Computed values

When a surface Zn atom (bonded to 3 O, and to Cl of the adsorbate; 1.4 Å below the adsorbate-free surface's top heavy atom; one of 2 alike) beside reacted HCl (split into Cl (on Zn) and H (on O)) on ZnO(0001) (wurtzite, hydroxylated, 5.6 bridging OH/nm²) (coverage 0.92 per nm²) is calculated with r²SCAN on r²SCAN+rVV10 geometries (remark: the slab has an unscreened polarization field; other products may be lower), the ground-state partial charge on Zn from Bader analysis is 1.24 e, the final-state partial charge on Zn from Bader analysis, including the charge of the core hole is 1.81 e and the range of initial-state Zn 2p3/2 core-level shifts among like atoms (max − min) is 0.16 eV.